Simulation summary

transition-state theory on PBEsol with r²SCAN+rVV10's prefactor run on Ni adatom on Ag(110) (remark: the same calculation in r2SCAN+rVV10 missed its lab check on barriers; the adatom is metastable, as it's lower once it enters or rearranges the surface; the prefactor is assumed, and may be tenfold off) finished: rate per path of exchange with a surface atom (25 °C) = 1.2e+07 s⁻¹, rate per path of exchange with a surface atom (100 °C) = 1.4e+08 s⁻¹, rate per path of exchange with a surface atom (250 °C) = 2.3e+09 s⁻¹, rate per path of exchange with a surface atom (400 °C) = 1.1e+10 s⁻¹
transition-state theory on RPBE with r²SCAN+rVV10's prefactor run on isolated W adatom on Cu(111) whose top layer contains Pt at a fraction of 1/4 (remark: not checked against measurements; the adatom is metastable, as it's lower once it enters or rearranges the surface; the added element's arrangement is assumed; the prefactor is assumed, and may be tenfold off) finished: rate per path of exchange with a surface atom (25 °C) = 3.3 s⁻¹, rate per path of exchange with a surface atom (100 °C) = 720 s⁻¹, rate per path of exchange with a surface atom (250 °C) = 330000 s⁻¹, rate per path of exchange with a surface atom (400 °C) = 1e+07 s⁻¹
transition-state theory on r²SCAN+rVV10 run on a single W adatom on Mo(110) with Cu in a quarter of its top layer (remark: not checked against measurements; the added element's arrangement is assumed; the prefactor is assumed, and may be tenfold off) finished: rate per path of exchange with a surface atom (25 °C) = 1.8e-07 s⁻¹, rate per path of exchange with a surface atom (100 °C) = 0.0012 s⁻¹, rate per path of exchange with a surface atom (250 °C) = 29 s⁻¹, rate per path of exchange with a surface atom (400 °C) = 7700 s⁻¹
transition-state theory on RPBE with r²SCAN+rVV10's prefactor run on Y adatom on Pt(100) (remark: the same calculation in r2SCAN+rVV10 missed its lab check on barriers; the prefactor is assumed, and may be tenfold off) finished: rate per path of exchange with a surface atom (25 °C) = 4.6 s⁻¹, rate per path of exchange with a surface atom (100 °C) = 1000 s⁻¹, rate per path of exchange with a surface atom (250 °C) = 510000 s⁻¹, rate per path of exchange with a surface atom (400 °C) = 1.6e+07 s⁻¹